Simulation summary

formula, space group, system, theory, remark, ω_max(Γ) [cm^-1]
trigonal NiPd₃In₂, P-3m1, -, HSE06, without LO-TO splitting, 194
tetragonal Rb₂MgGeTe₄, I-42m, under biaxial strain of +1.6% in the (100) plane, PBEsol, without LO-TO splitting, 254